First-principles data

r²SCAN run on Ag7Sb [Fm-3m, #225] finished: imaginary part of the interband dielectric function at 0.5 eV = 103, imaginary part of the interband dielectric function at 0.75 eV = 84, imaginary part of the interband dielectric function at 1 eV = 66, imaginary part of the interband dielectric function at 1.25 eV = 37, imaginary part of the interband dielectric function at 1.5 eV = 16, imaginary part of the interband dielectric function at 2 eV = 9.3
r²SCAN run on Sr2Au4Ge3As [P-4m2, #115] finished: imaginary part of the interband dielectric function at 0.5 eV = 79, imaginary part of the interband dielectric function at 0.75 eV = 53, imaginary part of the interband dielectric function at 1 eV = 37, imaginary part of the interband dielectric function at 1.25 eV = 22, imaginary part of the interband dielectric function at 1.5 eV = 16, imaginary part of the interband dielectric function at 2 eV = 12
r²SCAN run on Hf2AlGe [P2_1/m, #11] finished: imaginary part of the interband dielectric function at 0.5 eV = 24, imaginary part of the interband dielectric function at 0.75 eV = 20, imaginary part of the interband dielectric function at 1 eV = 19, imaginary part of the interband dielectric function at 1.25 eV = 20, imaginary part of the interband dielectric function at 1.5 eV = 20, imaginary part of the interband dielectric function at 2 eV = 18
r²SCAN run on Sc4Se2S [Cmmm, #65] finished: imaginary part of the interband dielectric function at 0.5 eV = 49, imaginary part of the interband dielectric function at 0.75 eV = 39, imaginary part of the interband dielectric function at 1 eV = 32, imaginary part of the interband dielectric function at 1.25 eV = 24, imaginary part of the interband dielectric function at 1.5 eV = 18, imaginary part of the interband dielectric function at 2 eV = 12
r²SCAN run on CeNiZn [P-62m, #189] finished: imaginary part of the interband dielectric function at 3 eV = 18, imaginary part of the interband dielectric function at 5 eV = 6.7
r2SCAN+rVV10 run on PtSe [R-3m, #166] finished: imaginary part of the interband dielectric function at 3 eV = 8.1, imaginary part of the interband dielectric function at 5 eV = 7.8
r²SCAN run on Zr2Ti3Co2 [C2/m, #12] finished: imaginary part of the interband dielectric function at 0.5 eV = 74, imaginary part of the interband dielectric function at 0.75 eV = 48, imaginary part of the interband dielectric function at 1 eV = 40, imaginary part of the interband dielectric function at 1.25 eV = 36, imaginary part of the interband dielectric function at 1.5 eV = 32, imaginary part of the interband dielectric function at 2 eV = 24
r²SCAN run on Mg2Zn6Ga [P-3m1, #164] finished: imaginary part of the interband dielectric function at 3 eV = 10, imaginary part of the interband dielectric function at 5 eV = 2.0
r²SCAN run on TiV2W5 [I4/mmm, #139] finished: imaginary part of the interband dielectric function at 3 eV = 19, imaginary part of the interband dielectric function at 5 eV = 23
r²SCAN run on Ni4ZnSi [C2/m, #12] finished: imaginary part of the interband dielectric function at 0.5 eV = 70, imaginary part of the interband dielectric function at 0.75 eV = 38, imaginary part of the interband dielectric function at 1 eV = 31, imaginary part of the interband dielectric function at 1.25 eV = 24, imaginary part of the interband dielectric function at 1.5 eV = 18, imaginary part of the interband dielectric function at 2 eV = 12
r²SCAN run on MgNiPt2 [P4/mmm, #123] finished: imaginary part of the interband dielectric function at 3 eV = 14, imaginary part of the interband dielectric function at 5 eV = 6.6
r²SCAN run on SrRh2 [P6_3/mmc, #194] finished: imaginary part of the interband dielectric function at 3 eV = 13, imaginary part of the interband dielectric function at 5 eV = 5.6
r²SCAN run on Ti3Ru2Sn3 [P-62m, #189] finished: imaginary part of the interband dielectric function at 0.5 eV = 50, imaginary part of the interband dielectric function at 0.75 eV = 48, imaginary part of the interband dielectric function at 1 eV = 49, imaginary part of the interband dielectric function at 1.25 eV = 43, imaginary part of the interband dielectric function at 1.5 eV = 31, imaginary part of the interband dielectric function at 2 eV = 30
r²SCAN run on Ir2SnSi2 [I4/mmm, #139] finished: imaginary part of the interband dielectric function at 3 eV = 11, imaginary part of the interband dielectric function at 5 eV = 11
r²SCAN run on Y3Mg8 [R-3m, #166] finished: imaginary part of the interband dielectric function at 0.5 eV = 49, imaginary part of the interband dielectric function at 0.75 eV = 39, imaginary part of the interband dielectric function at 1 eV = 42, imaginary part of the interband dielectric function at 1.25 eV = 28, imaginary part of the interband dielectric function at 1.5 eV = 23, imaginary part of the interband dielectric function at 2 eV = 19
r²SCAN run on Ba3Pt2Sn4 [C2/m, #12] finished: imaginary part of the interband dielectric function at 3 eV = 10, imaginary part of the interband dielectric function at 5 eV = 6.2